Calculated properties

alpha-GaN, iron interstitial (Fe_i), in the lowest form on its migration path; r²SCAN (remark: a rival form or path lies close; not checked against measurements); trace of the relaxation volume tensor for q = +1, EF at the VBM: 15.7 Å3; defect relaxation volume in charge state +1 at EF = E_CBM: 21.4 Å3
(001)-oriented polar orthorhombic Hf0.5Zr0.5O2 (space group Pca2_1) between short-circuited (110)-oriented molybdenum electrodes, 8 cation planes thick, ordered alloy, bcc Mo strained to fit the film, abrupt single-domain model, polarization counted from cubic fluorite, with Mg in place of all the outermost cations and 1 O removed for each outermost cation at its top interface, at the top electrode; PBEsol with a finer k-mesh on r²SCAN+rVV10 geometries (remark: the same calculation in r2SCAN+rVV10 missed its lab check; includes any change in the interface's bonding); Φn(P away from electrode) − Φn(P toward electrode): 0.17 eV
CH3(ads) on CO-precovered Ir(111) with a CO areal density of 3.9 × 10^14 cm⁻², 1.03 nm² cell; RPBE//rev-vdW-DF2 (remark: the same calculation in rev-vdW-DF2 missed its lab check on clean surfaces); adsorption energy ΔE_ads (exothermic negative): -1.35 eV; weakening of adsorption relative to the clean surface (positive if weaker): 0.34 eV
dissociation of adsorbed PtF4 into adsorbed PtF3 and adsorbed F on the Si-terminated (011) surface of PtSi (b < a < c setting) precovered with 12.7 Pt per nm², 1.58 nm² cell; rev-vdW-DF2 (remark: this method missed its lab check on clean surfaces' barriers; the surface itself rearranges; the layer rearranges into a lower form than its reference; an adsorbed state may be short-lived; the layer has a lower arrangement that the search missed; counts from the reactant's rearranged layer; the top may be too high, as its layer is in a higher form than the reactant's; the layer is metastable); forward activation barrier from the adsorbed reactant: 0.18 eV
amorphous In-Ga-Zn oxide (In:Ga:Zn = 2:3:1), In atom (bonded to 5 O; 3.53 Å from the defect) at interstitial H (charge -1; as H on metal; nearest metals Ga at 1.7 Å, Zn at 1.7 Å, Ga at 2.5 Å, In at 3.5 Å and In at 3.6 Å); LAK on r²SCAN geometries (remark: such values missed their lab check, which had only other elements; a learned potential made the glass; usually not the lowest form at this charge; includes a lasting rearrangement of the glass); ¹¹⁵In quadrupole coupling C_Q (eQV_zz/h): 269 MHz
bilayer of PtSSe (S-Pt-Se from the bottom) on PtS2 in AbC BaC stacking, sites lettered from the bottom, anions in capitals, strained to a common lattice; r²SCAN+rVV10 (remark: not checked against measurements); theoretical band-gap energy: 1.12 eV
amorphous GaZnO_x (Ga/Zn = 2/1), O atom (bonded to 2 Ga and 1 Zn; 3.51 Å from the defect) at interstitial H (charge +1; as a hydroxyl; nearest metals Zn at 2.3 Å, Ga at 2.4 Å, Ga at 2.9 Å, Zn at 3.0 Å and Ga at 3.1 Å); LAK on r²SCAN geometries (remark: such values missed their lab check; a learned potential made the glass; includes a lasting rearrangement of the glass); nuclear quadrupole coupling constant C_Q of ¹⁷O: 4.93 MHz
TS3 of the acid hydrolysis of the Si-O bond in Si(OH)F2-OSiH3 (a SiO2 cluster model) with H3O⁺ in water, 4 further explicit waters, etchant at 1 mol/L, associative path; at this point: H transfer; B3LYP-D4/C-PCM; distance between the central Si and the leaving O: 1.801 angstrom; imag. freq. (abs. value): 347 cm⁻¹
non-crystalline Si2N2O with 1.7 NH2, 3.4 OH and 3.4 NH terminations per nm², O atom (in O2; bonded to O; accepting an H bond from N) of reacted O3 (split into O2 (on Si) and H2NO (with NH2 from the slab, with no bond to the surface)), coverage 0.85 per nm²; PBEsol ΔSCF on r²SCAN+rVV10 geometries (remark: not checked against measurements; one small patch, and a learned potential made the glass; the surface is metastable, as it has a lower form; other products may be lower; less sure, as electrons probably drifted into a level that the hole pulls down); core-level shift of O 1s with respect to the O bonded to 2 O in gaseous O3: -10.10 eV
amorphous In-Ga-Zn oxide (In:Ga:Zn = 3:2:1), O atom (bonded to 2 In, 1 Ga and 1 Zn at 1.91 to 2.32 Å), defect-free, quenched sample 6; r²SCAN with semicore states (remark: such values missed their lab check; a learned potential made the glass; the sign means little, as η is near 1); nuclear quadrupole coupling constant C_Q of ¹⁷O: 2.51 MHz
non-crystalline In–Ga–Zn oxide with [In]:[Ga]:[Zn] = 3:1:1, Zn atom (bonded to 4 O at 1.91 to 2.06 Å), defect-free, quenched sample 7; r²SCAN with semicore states (remark: such values missed their lab check; a learned potential made the glass); electric quadrupole interaction constant C_Q(⁶⁷Zn): -20.0 MHz
4H-SiC, vacancy-magnesium pair (v_Si–Mg_Si), on the quasi-cubic site of Si and the quasi-cubic site of Si, net spin 1 μB at charge -1 and 2 μB at charge -2, in a metastable form at charge -2; HSE06 (remark: the same atoms are lower as another defect; may be a broken-symmetry spin state; the spin is unsure; the pair isn't bound at some charges; such energies were too low in their lab check); vertical optical emission energy, conduction band to defect, charge -1 before capture: 1.07 eV; vertical photoionization energy for electron emission from charge state -2: 1.91 eV; vertical luminescence energy for valence-band hole capture, initial defect charge -2: 1.24 eV; vertical photoionisation energy for hole release from charge state -1: 2.07 eV
amorphous InGaZnO4, O atom (bonded to 2 Ga and 1 Zn; 4.00 Å from the defect) at an O vacancy with one H 2.1 Å away (charge -1; as H on metal; the missing O was bonded to 1 Ga and 2 Zn; the metals nearest to the vacant site are Zn at 1.4 Å, Ga at 1.6 Å, Zn at 2.8 Å, Zn at 3.4 Å and Zn at 3.6 Å); LAK on r²SCAN geometries (remark: such values missed their lab check; a learned potential made the glass; metals trap two of the electrons, and in HSE06 such forms are almost never as stable as charge +1; the sign means little, as η is near 1); nuclear quadrupole coupling constant C_Q of ¹⁷O: -4.27 MHz
surface-bound C atom on a slab of TiSi(210) with Si and Ti in the top layer, axes b < c < a, 1.0 C atoms/nm², most stable site; rev-vdW-DF2; Δz of C from the topmost clean-surface atoms (positive outward): -0.32 angstrom; r(C–nearest Si): 1.83 angstrom; r(C–nearest Ti): 1.94 angstrom; QTAIM charge of C: -2.16 e
I-substituted CdTe (F-43m, 3.12% I occupancy on the Te site, 4.5×10²⁰ cm⁻³), periodic array of neutral dopants, at the undoped r2SCAN+rVV10 lattice, no spin-orbit coupling; r²SCAN (remark: not checked against measurements); free-electron density normalized to the dopant density (n/N_dop): 1
an N vacancy with added H near the interface of Si3N4 on the polar faces of Al0.25Ga0.75N, 1.2 Å into the amorphous Si3N4 from interface 1, the metal face, (0001), of Al0.25Ga0.75N against Si3N4; r²SCAN (remark: one site in one model; not checked against measurements); Eb(H) at constant q = +1 (vs. free H atom, Eb > 0 means bound): 2.17 eV; Eb(H) at constant q = 0 (vs. free H atom, Eb > 0 means bound): 2.97 eV; H removal energy referenced to the free atom at EF = Ev + Eg of Al0.25Ga0.75N (positive if bound): 2.63 eV
ordered AlSb0.75As0.25 (No. 215), tungsten-for-aluminum substitution (W_Al), an ordered alloy, in the growth that favours it most, with chemical potentials relative to the elements of 0 eV for W and -0.48 eV for Al; r²SCAN+rVV10 with HSE06 band edges (remark: not checked against measurements); formation energy (charge +3, Fermi level at VBM): 3.63 eV; formation energy (charge +2, Fermi level at VBM): 3.08 eV; formation energy (charge +1, Fermi level at VBM): 2.77 eV; formation energy (charge 0, Fermi level at VBM): 3.56 eV; formation energy (charge -1, Fermi level at VBM): 5.13 eV; formation energy (charge -2, Fermi level at VBM): 6.95 eV
monoclinic HfO2 (No. 14), yttrium-scandium pair (Y_Hf–Sc_Hf), charge -1, spin 1/2, about C1 symmetry, nucleus: Hf with 7 O at 2.03 to 2.22 Å, 2.22 Å from the atom with the most spin; r²SCAN on HSE06 geometries (remark: this charge is never the stable one; the isotropic part lacks core polarization); ¹⁷⁷Hf isotropic hyperfine parameter a_iso: -14.1 MHz; dipolar ¹⁷⁷Hf hyperfine coupling constant T (A∥ = a_iso + 2T): -0.57 MHz
face-centered cubic Ag, vacancy-mediated aluminum diffusion on the silver sublattice, path: the lowest for long-range travel; PBEsol (remark: a rival form or path lies close; this method missed its lab check); volume of migration, defined as +∂Em/∂p: 2.3 Å3; strain derivative of the migration barrier for biaxial strain in the (111) plane (tensile positive), minimum over orientations: -24 meV/%; rate of change of the diffusion barrier with equibiaxial tensile strain in the (111) plane, highest value over orientations: -5 meV/%; minimum strain derivative of the migration barrier over orientations, uniaxial stress along [100] (tensile strain positive): -50 meV/%; highest change in migration barrier per unit tensile strain over all orientations, uniaxial stress along [100]: 21 meV/%
lone Pt adatom at a step of Rh(100) whose edge runs along a close-packed row; PBEsol (remark: the same calculation in r2SCAN+rVV10 missed its lab check on metal adatoms); adatom adsorption energy at the lower step edge, referenced to the isolated atom (negative if bound): -6.429 eV
amorphous GaZnO_x (Ga/Zn = 5/1), O atom (bonded to 3 Ga at 1.81 to 1.88 Å) (the higher in coupling of 2 such), defect-free, quenched sample 5; r²SCAN with semicore states (remark: such values missed their lab check; a learned potential made the glass); nuclear quadrupole coupling constant C_Q of ¹⁷O: 5.08 MHz
cubic diamond (C), sulfur-oxygen pair (S_C–O_C), charge +1, spin 1/2, about Cs symmetry, nucleus: C with 4 C at 1.53 to 1.55 Å, 2.34 Å from the atom with the most spin; DD-PBE0 on HSE06 geometries; ¹³C isotropic hyperfine parameter a_iso: 20.2 MHz; dipolar part of the ¹³C hyperfine interaction, (A∥ − A_iso)/2: 2.53 MHz; atomic spin population (Voronoi partitioning): 0.021 electrons
H-covered Si(100)-p(2×1) with all dimers doubly occupied (one H per dimer Si), C atom (in C4H10O2Sb; bonded to 2 H, O and C; one of 2 alike) of the adsorbed product of the step Si-H* + Sb(OEt)3 → Si-Sb(OEt)2* + EtOH, coverage 0.85 per nm²; PBEsol ΔSCF on r²SCAN+rVV10 geometries (remark: not checked against measurements; the product may have lower forms; less sure, as electrons probably drifted into a level that the hole pulls down); core-level C 1s binding-energy shift (relative to C bonded to 2 H, O and C in gaseous Sb(OEt)3): -1.20 eV
diffusion of the interstitial C along the coincidence interface of C54 TiSi2(001) with Ru(0001), matched at 1:3 surface cells, rotated by 29.9°, Ru strained by 2% and 1.4%, with a the shortest axis and c the longest; PBEsol (remark: the same calculation in r2SCAN missed its lab check; an idealized interface); point-defect segregation energy from bulk TiSi2 (negative if exothermic): -0.68 eV
the second transition state in the aqueous cleavage of the Hf-O bond of Hf(OH)3-OHf(OH)3 (a cluster model of HfO2) by HF2⁻, 3 further explicit waters, etchant at 1 mol/L, a path on which the metal first binds the new group; at this point: Hf-F forms; B3LYP-D4/C-PCM; distance between the central Hf and the leaving O: 2.183 angstrom; imag. freq. (abs. value): 106 cm⁻¹; forming Hf–F bond distance: 2.841 angstrom; bond angle between the attacking and departing groups: 59 deg
amorphous GaZnO_x (Ga/Zn = 1/5), O atom (bonded to 4 Zn; 2.71 Å from the defect) at interstitial H (charge -1; as H on metal; nearest metals Zn at 1.6 Å, Zn at 1.6 Å, Zn at 2.8 Å, Zn at 2.9 Å and Zn at 3.2 Å); HSE06 on r²SCAN geometries (remark: such values missed their lab check; a learned potential made the glass; usually not the lowest form at this charge; includes a lasting rearrangement of the glass; the sign means little, as η is near 1); nuclear quadrupole coupling constant C_Q of ¹⁷O: 1.60 MHz
amorphous GaZnO_x (Ga/Zn = 1/2), O atom (bonded to 1 Ga and 2 Zn at 1.83 to 1.94 Å), defect-free, quenched sample 7; r²SCAN with semicore states (remark: such values missed their lab check; a learned potential made the glass); nuclear quadrupole coupling constant C_Q of ¹⁷O: 5.49 MHz
HCl-modified (1.4 nm⁻²) reconstructed a-SiO2 surface with OH, recoil ejection of SiCl(OH) from the surface, kick along the outward normal to the group SiCl(OH) as a whole, which has 2 Si-O bonds to the surface and whose Si lies 2.65 Å below the highest atom, 1.45 nm² cell at 0 K; r²SCAN (remark: not checked against measurements; a learned potential made the glass); rigid separation energy of neutral SiCl(OH) from the surface (no atoms relaxed): 11.14 eV
antipolar orthorhombic (Pbca) ZrO2 co-doped with 6.25 cat.% La and 6.25 cat.% Nb, clamped to the polar phase's (001) plane at 0% biaxial strain, in its own lowest orientation, one quasi-random Zr28La2Nb2O64 cell; r²SCAN+rVV10; average Bader charge of La: 2.15 e; average Bader charge of Zr: 2.69 e; average Bader charge of Nb: 2.88 e; average Bader charge of O: -1.33 e
initially bare Cu(111), after adding 9.1 Cl per nm², one impact of a neutral 15 eV Ar atom, incident along the normal, aimed at a point 0.1 Å from the highest atom, which is Cl, on a line that passes 0.11 Å from Cl 1.6 Å above the top and 1.10 Å from Cu 0.4 Å below the top, slab at 0 K, at the moment of the greatest force on the projectile; r²SCAN molecular dynamics (remark: one trajectory, not a mean); net force on the projectile: 19.8 eV/Å; nearest-neighbour projectile–Cl separation dNN: 1.76 angstrom; projectile position along the inward surface normal, with the highest host atom as zero: -3.09 angstrom; kinetic energy carried by the projectile: 4.10 eV
zincite (ZnO), lithium-lithium pair (Li_Zn–Li_Zn), charge -1, spin 1/2, about C1 symmetry, nucleus: Zn with 4 O at 1.93 to 1.99 Å, 3.55 Å from the atom with the most spin; DD-PBE0 on HSE06 geometries (remark: the isotropic part lacks core polarization); ⁶⁷Zn isotropic hyperfine interaction A_iso: -1.84 MHz; axial hyperfine parameter b(⁶⁷Zn) (where A∥ = a + 2b): -0.11 MHz
HfZrO4 (Pc), Al on Zr's site next to Ta on Hf's site, polar orthorhombic phase, Hf and Zr in alternate (001) planes, charge +1, spin 1/2, about C1 symmetry, nucleus: O with 1 Al at 1.96 Å, 1 Hf at 2.32 Å and 1 Zr at 2.48 Å, with the most spin; HSE06 (remark: a lower, rearranged state exists); local p-channel spin population (PAW-sphere projection): 0.665 electrons